First-principles data

gaseous Si(NCO)4 (name: tetrakis(isocyanato)silane) was studied in binary-encounter-Bethe (BEB) theory on G0W0 levels//ωB97X-D3(BJ) (remark: not checked against measurements), where its total electron-impact ionization cross section at 12 eV equals 0.0666 Å², its total electron-impact ionization cross section at 15 eV equals 1.31 Å², its total electron-impact ionization cross section at 20 eV equals 4.50 Å², its total electron-impact ionization cross section at 30 eV equals 10.8 Å², its total electron-impact ionization cross section at 50 eV equals 17.1 Å² and its total electron-impact ionization cross section at 70 eV equals 19.3 Å². gaseous BH2(vinyl) (name: vinylborane) was studied in binary-encounter-Bethe (BEB) theory on G0W0 levels//ωB97X-D3(BJ) (remark: not checked against measurements), where its total electron-impact ionization cross section at 12 eV equals 0.126 Å², its total electron-impact ionization cross section at 15 eV equals 1.00 Å², its total electron-impact ionization cross section at 20 eV equals 2.80 Å², its total electron-impact ionization cross section at 30 eV equals 5.49 Å², its total electron-impact ionization cross section at 50 eV equals 7.52 Å² and its total electron-impact ionization cross section at 70 eV equals 7.87 Å².